DFT results

Au, +0.75% (111) biaxial strain by PBEsol -> Im(ñ) at 193 nm 1.425